Computed values

| crystal | system | method | remark | result |
|---|---|---|---|---|
| interfacial Cl in the Ru(0001)/β-Si3N4(0001) coincidence-lattice supercell | one solute atom per 1.58 nm², matched at 25:3 surface cells, rotated by 30°, Si3N4 strained by 2.6% and 2.6% | r²SCAN | this method missed its lab check; an idealized interface, with no sites tried inside the Si3N4 | Rice-Wang change in work of separation per solute atom, solute on the Ru fracture surface (negative if embrittling) -3.40 eV; change in ideal work of separation per area, solute remaining on the Ru surface -0.34 J/m^2 |
| Mg at the coincidence interface of Cu(111) with N-terminated WC-type TaN(0001) | one solute atom per 0.66 nm², matched at 4:3 surface cells, rotated by 30°, TaN strained by -0.6% and -0.6% | r²SCAN | this method missed its lab check; an idealized interface, with no sites tried inside the TaN; the fracture surfaces are metastable | Rice-Wang change in work of separation per solute atom, solute on the TaN fracture surface (negative if embrittling) -1.11 eV; solute effect on work of separation, ΔW_sep per unit area, solute on the TaN cleavage surface -0.27 J/m^2 |
| interstitial C at the coincidence interface of Si-terminated CoSi2(111) with Ti(0001) | one solute atom per 0.86 nm², matched at 7:12 surface cells, rotated by 10.9°, Ti strained by -2.2% and -2.2% | RPBE | the same calculation in r2SCAN missed its lab check; an idealized interface, with no sites tried inside the Ti; the partner has distorted; the fracture surfaces are metastable; the interface was relaxed in a higher electronic state; the conductor would break within itself first | Rice-Wang change in work of separation per solute atom, solute on the CoSi2 fracture surface (negative if embrittling) 3.48 eV |
| fcc Cu symmetric tilt Σ5 (210)/[001] GB with Zn solute | one solute atom per 0.86 nm² | r²SCAN | only its sign was checked against measurements | effect of solute on work of separation, per solute atom, Rice-Wang (positive = cohesion-enhancing, negative = embrittling), ground-state solute site on either fracture surface -0.18 eV; ΔW_sep per unit area with the solute on its preferred fracture surface, at the most stable site -0.03 J/m^2 |
| Si substituting for Ir at the Σ3 (112)[1-10] symmetric tilt grain boundary in IrAl with the CsCl structure | one solute atom per 0.88 nm² | PBEsol | not checked against measurements | effect of solute on work of separation, per solute atom, Rice-Wang (positive = cohesion-enhancing, negative = embrittling), ground-state solute site on either fracture surface -3.24 eV |
| P substituting for Al at the Σ5 (310)[001] symmetric tilt grain boundary in NiAl with the CsCl structure | one solute atom per 0.78 nm² | PBEsol | not checked against measurements | effect of solute on work of separation, per solute atom, Rice-Wang (positive = cohesion-enhancing, negative = embrittling), ground-state solute site on either fracture surface -0.66 eV |
| Ta substituting for Rh at the Σ3 (112)[1-10] symmetric tilt grain boundary in CsCl-type RhAl | one solute atom per 0.87 nm² | RPBE | not checked against measurements | solute-induced change in the work of separation per solute atom in the Rice-Wang model, solute staying where cleavage leaves it (negative = embrittling) 0.87 eV |
| interstitial C at the Σ5 symmetric tilt grain boundary (210)[001] in Al3Sc with the L12 (Cu3Au) structure | one solute atom per 1.12 nm² | r²SCAN | not checked against measurements | effect of solute on work of separation, per solute atom, Rice-Wang (positive = cohesion-enhancing, negative = embrittling), ground-state solute site on either fracture surface -0.58 eV; ΔW_sep per unit area with the solute on its preferred fracture surface, at the most stable site -0.08 J/m^2; E(solute at its most stable site on either fracture surface) − E(solute on an interstitial site in bulk Al3Sc) -0.99 eV |
| Ru at the coincidence interface of Cu(111) with Ru(0001) | one solute atom per 0.72 nm², matched at 13:12 surface cells, rotated by 16.1°, Ru strained by -2.7% and -2.7% | RPBE | the same calculation in r2SCAN missed its lab check; an idealized interface, with no sites tried inside the Ru; the conductor would break within itself first | Rice-Wang change in work of separation per solute atom, solute on the Ru fracture surface (negative if embrittling) 0.79 eV |
| Mg at the Mo(110)/β-Si3N4(0001) coincidence interface | one solute atom per 1.05 nm², matched at 15:2 surface cells, rotated by 19.5°, Si3N4 strained by 3.6% and 1.5% | PBEsol | the same calculation in r2SCAN missed its lab check; an idealized interface, with no sites tried inside the Si3N4; the fracture surfaces are metastable | Rice-Wang change in work of separation per solute atom, solute on the Mo fracture surface (negative if embrittling) 0.03 eV |
| Cl substituting for Ru at the Σ5 (210)[001] symmetric tilt grain boundary in RuAl with the CsCl structure | one solute atom per 1.19 nm² | PBEsol | not checked against measurements | effect of solute on work of separation, per solute atom, Rice-Wang (positive = cohesion-enhancing, negative = embrittling), ground-state solute site on either fracture surface -2.95 eV |
| fcc Rh symmetric tilt Σ5 (210)/[001] GB with Ti solute | one solute atom per 0.81 nm² | PBEsol | only its sign in r2SCAN was checked against measurements | effect of solute on work of separation, per solute atom, Rice-Wang (positive = cohesion-enhancing, negative = embrittling), ground-state solute site on either fracture surface -0.20 eV |
| C impurity at the coincidence-matched Cu(111)/Ta(110) (bcc) heterointerface | one solute atom per 0.78 nm², matched at 14:10 surface cells, rotated by 10.2°, Ta strained by 3.1% and -2.7% | r²SCAN | this method missed its lab check; an idealized interface, with no sites tried inside the Ta; the conductor would break within itself first | Rice-Wang change in work of separation per solute atom, solute on the Ta fracture surface (negative if embrittling) -0.61 eV; change in ideal work of separation per area, solute remaining on the Ta surface -0.13 J/m^2 |
| interfacial Pd at coincident Mo(001)/TiN(001) | one solute atom per 0.79 nm², matched at 8:9 surface cells, rotated by 45°, TiN strained by -0.7% and -0.7% | r²SCAN | this method missed its lab check; an idealized interface, with no sites tried inside the TiN | Rice-Wang change in work of separation per solute atom, solute on the Mo fracture surface (negative if embrittling) 0.66 eV; change in ideal work of separation per area, solute remaining on the Mo surface 0.13 J/m^2 |
| O interstitial at the (10-12) twin boundary in WC-type TaN | one solute atom per 0.69 nm² | r²SCAN | not checked against measurements | solute-induced change in the work of separation per solute atom in the Rice-Wang model, solute staying where cleavage leaves it (negative = embrittling) -2.05 eV; change in work of separation per area, solute retained at the site exposed by cleavage -0.48 J/m^2; E_seg^FS of an interstitial solute from bulk TaN, solute kept at its as-cleaved position (negative = bound) -5.36 eV |
| H at the coincidence interface of Ir(111) with Ti(0001) | one solute atom per 1.02 nm², matched at 16:13 surface cells, rotated by 13.9°, Ti strained by 2.7% and 2.7% | PBEsol | the same calculation in r2SCAN missed its lab check; an idealized interface, with no sites tried inside the Ti; the interface's composition is only metastable; a lower structure may exist; the conductor would break within itself first | Rice-Wang change in work of separation per solute atom, solute on the Ti fracture surface (negative if embrittling) -0.29 eV |
| fluorine at the coincidence-lattice interface of iridium (111) with the tantalum-terminated (0001) face of WC-type TaN | one solute atom per 1.02 nm², matched at 16:13 surface cells, rotated by 13.9°, TaN strained by 2.7% and 2.7% | PBEsol | the same calculation in r2SCAN missed its lab check; an idealized interface, with no sites tried inside the TaN; the conductor would break within itself first | Rice-Wang change in work of separation per solute atom, solute on the TaN fracture surface (negative if embrittling) -2.97 eV |
| Mg at the Σ3 (111)[1-10] symmetric tilt grain boundary in bcc Mo | one solute atom per 0.69 nm² | r²SCAN | only its sign was checked against measurements | effect of solute on work of separation, per solute atom, Rice-Wang (positive = cohesion-enhancing, negative = embrittling), ground-state solute site on either fracture surface -1.14 eV; ΔW_sep per unit area with the solute on its preferred fracture surface, at the most stable site -0.27 J/m^2 |
| interstitial H at the Si-terminated CoSi2(111)/Ta-terminated WC-type TaN(0001) coincidence interface | one solute atom per 0.86 nm², matched at 7:12 surface cells, rotated by 10.9°, TaN strained by -2.2% and -2.2% | r²SCAN | this method missed its lab check; an idealized interface, with no sites tried inside the TaN; the conductor would break within itself first | Rice-Wang change in work of separation per solute atom, solute on the TaN fracture surface (negative if embrittling) -1.08 eV; solute effect on work of separation, ΔW_sep per unit area, solute on the TaN cleavage surface -0.20 J/m^2 |
| interstitial O at the coincidence interface of Al3Sc(111) with N-terminated WC-type TaN(0001) | one solute atom per 0.87 nm², matched at 1:4 surface cells, rotated by 0°, TaN strained by -1.6% and -1.6% | r²SCAN | this method missed its lab check; an idealized interface, with no sites tried inside the TaN; the fracture surfaces are metastable; the conductor would break within itself first | Rice-Wang change in work of separation per solute atom, solute on the Al3Sc fracture surface (negative if embrittling) -0.50 eV; solute effect on work of separation, ΔW_sep per unit area, solute on the Al3Sc cleavage surface -0.09 J/m^2 |
| interstitial H at the coincidence interface of B20 CoSi(001) with Ti-terminated TiN(111) | one solute atom per 1.15 nm², matched at 6:15 surface cells, rotated by 0°, TiN strained by 1.5% and -2.4% | PBEsol | the same calculation in r2SCAN missed its lab check; an idealized interface, with no sites tried inside the TiN; the interface was relaxed in a higher electronic state; the conductor would break within itself first | Rice-Wang change in work of separation per solute atom, solute on the TiN fracture surface (negative if embrittling) -1.06 eV |
| Al at the Cu(111)/Ta2N(0001) coincidence interface (trigonal Ta2N, Ta-terminated) | one solute atom per 0.72 nm², matched at 13:9 surface cells, rotated by 13.9°, Ta2N strained by -1.2% and -1.2% | r²SCAN | this method missed its lab check; an idealized interface, with no sites tried inside the Ta2N; the conductor would break within itself first | Rice-Wang change in work of separation per solute atom, solute on the Ta2N fracture surface (negative if embrittling) 0.68 eV; solute effect on work of separation, ΔW_sep per unit area, solute on the Ta2N cleavage surface 0.15 J/m^2 |
| interstitial H at the coincidence interface of B20 CoSi(001) with bcc Ta(110) | one solute atom per 1.15 nm², matched at 6:15 surface cells, rotated by 1°, Ta strained by 2.7% and -3.2% | r²SCAN | this method missed its lab check; an idealized interface, with no sites tried inside the Ta; the host has moments that may be an artifact; the interface was relaxed in a higher electronic state; the conductor would break within itself first | Rice-Wang change in work of separation per solute atom, solute on the Ta fracture surface (negative if embrittling) -0.61 eV; change in ideal work of separation per area, solute remaining on the Ta surface -0.08 J/m^2 |
| F at the coincidence interface of Mo(110) with Ti(0001) | one solute atom per 1.05 nm², matched at 15:14 surface cells, rotated by 0.4°, Ti strained by 1.4% and -0.6% | PBEsol | the same calculation in r2SCAN missed its lab check; an idealized interface, with no sites tried inside the Ti; the partner has distorted; a lower, rearranged form isn't counted | Rice-Wang change in work of separation per solute atom, solute on the Mo fracture surface (negative if embrittling) -0.39 eV |